{"compound": "C10H18BaN2O18", "space_group": "C2/m", "method": "DFT-HSE06", "calculated minimum direct band gap [eV]": 5.10, "calculated electronic band gap Eg with SOC included [eV]": 4.89}
{"compound": "CsKSiOSe2", "space_group": "P-1", "method": "DFT-HSE06", "calculated minimum direct band gap [eV]": 4.02, "calculated electronic band gap Eg with SOC included [eV]": 3.66}
{"compound": "rhombohedral Co1 O8 S2 Sr1", "space_group": "R-3, No. 148", "method": "DFT-HSE06", "calculated minimum direct band gap [eV]": 5.05}
{"compound": "triclinic C13H16N4O3", "space_group": "P-1, No. 2", "method": "DFT-HSE06", "calculated minimum direct band gap [eV]": 4.83, "calculated electronic band gap Eg with SOC included [eV]": 4.77}
{"compound": "trigonal Cl6 Er1 Pb1 Tl1", "space_group": "P-31c, No. 163", "method": "DFT-HSE06", "remark": "4f levels left out", "calculated minimum direct band gap [eV]": 4.98}
{"compound": "trigonal K3 O8 Ta1 Ti2", "space_group": "P-3m1, No. 164", "method": "DFT-HSE06", "calculated minimum direct band gap [eV]": 4.75, "calculated electronic band gap Eg with SOC included [eV]": 4.48, "calculated lowest direct energy gap with spin–orbit effects [eV]": 4.67}
{"compound": "LuAg(SO4)2", "space_group": "P21/m", "method": "DFT-HSE06", "calculated minimum direct band gap [eV]": 5.67, "calculated electronic band gap Eg with SOC included [eV]": 5.03}
{"compound": "trigonal Br6 In1 Mn1 Tl1", "space_group": "P-31c, No. 163", "method": "DFT-HSE06", "calculated minimum direct band gap [eV]": 3.23, "calculated electronic band gap Eg with SOC included [eV]": 2.96}
{"compound": "tetragonal Br6 K2 Mo1", "space_group": "I4/m, No. 87", "method": "DFT-HSE06", "calculated minimum direct band gap [eV]": 1.40}
{"compound": "monoclinic Ac1 K2 Se4 U1", "space_group": "P2/m, No. 10", "method": "DFT-HSE06", "calculated minimum direct band gap [eV]": 1.14}
{"compound": "rhombohedral I2 In1 Rb1", "space_group": "R-3m, No. 166", "method": "r2SCAN+rVV10", "calculated minimum direct band gap [eV]": 2.79, "calculated electronic band gap Eg with SOC included [eV]": 2.69}
{"compound": "monoclinic P4 S6", "space_group": "P21/m, No. 11", "method": "DFT-HSE06", "calculated minimum direct band gap [eV]": 3.00, "calculated electronic band gap Eg with SOC included [eV]": 2.86}
{"compound": "monoclinic As1 S2", "space_group": "C2/m, No. 12", "method": "DFT-HSE06", "calculated minimum direct band gap [eV]": 1.97, "calculated electronic band gap Eg with SOC included [eV]": 1.64}
{"compound": "FrHCl2", "space_group": "Immm", "method": "DFT-HSE06", "calculated minimum direct band gap [eV]": 6.33, "calculated electronic band gap Eg with SOC included [eV]": 6.32, "calculated lowest direct energy gap with spin–orbit effects [eV]": 6.32}
{"compound": "TlCrGeCl6", "space_group": "P312", "method": "DFT-HSE06", "calculated minimum direct band gap [eV]": 2.62, "calculated electronic band gap Eg with SOC included [eV]": 2.53}
{"compound": "monoclinic Cl7 Mn2 Tl2", "space_group": "C2/m, No. 12", "method": "r2SCAN+U+rVV10", "calculated minimum direct band gap [eV]": 0.41, "calculated electronic band gap Eg with SOC included [eV]": 0.39}
{"compound": "monoclinic Cl6 Cs1 Sn1 Ti1", "space_group": "C2, No. 5", "method": "r2SCAN+U+rVV10", "calculated minimum direct band gap [eV]": 1.84, "calculated electronic band gap Eg with SOC included [eV]": 1.78}
{"compound": "triclinic Mg1 Mo2 O10 P2", "space_group": "P1, No. 1", "method": "r2SCAN+U", "calculated minimum direct band gap [eV]": 1.33}
{"compound": "monoclinic Mn2 O6 Th1", "space_group": "C2/m, No. 12", "method": "DFT-HSE06", "calculated minimum direct band gap [eV]": 2.22, "calculated electronic band gap Eg with SOC included [eV]": 2.15}
{"compound": "orthorhombic Mg1 O4 Te1", "space_group": "Cmmm, No. 65", "method": "DFT-HSE06", "calculated minimum direct band gap [eV]": 2.77, "calculated electronic band gap Eg with SOC included [eV]": 2.78, "calculated lowest direct energy gap with spin–orbit effects [eV]": 2.78}
{"compound": "monoclinic Ag1 As1 F4 O1", "space_group": "P21/c, No. 14", "method": "DFT-HSE06", "calculated minimum direct band gap [eV]": 3.66, "calculated electronic band gap Eg with SOC included [eV]": 3.60}
{"compound": "cubic Ac1 Br6 Fr2 Na1", "space_group": "Fm-3m, No. 225", "method": "DFT-HSE06", "calculated minimum direct band gap [eV]": 5.28, "calculated electronic band gap Eg with SOC included [eV]": 5.18, "calculated lowest direct energy gap with spin–orbit effects [eV]": 5.18}
{"compound": "orthorhombic Cl7 Cs1 Na2 Sn2", "space_group": "Imm2, No. 44", "method": "r2SCAN+rVV10", "calculated minimum direct band gap [eV]": 1.87, "calculated electronic band gap Eg with SOC included [eV]": 1.68}
{"compound": "orthorhombic La3 O8 Re1", "space_group": "Cmcm, No. 63", "method": "DFT-HSE06", "calculated minimum direct band gap [eV]": 3.23, "calculated electronic band gap Eg with SOC included [eV]": 3.13, "calculated lowest direct energy gap with spin–orbit effects [eV]": 3.13}